According to r²SCAN+U, CoWO3F2 (Cmcm) has a closest W–O contact distance of 1.75 angstrom, a closest Co–O contact distance of 1.95 angstrom and a closest W–F contact distance of 2.14 angstrom.